Calculated properties

Formula; Space group; Functional; Density [g/cm³]; Mean distance to the nearest neighbour [Å]; Lattice constant a [Å]; Lattice constant c [Å]; Mean distance from the Mg site to its 4 nearest neighbours [Å]
LiMg2GaS4; I-42m, no. 121; r²SCAN; 2.453; 2.348; 5.647; 10.76; 2.443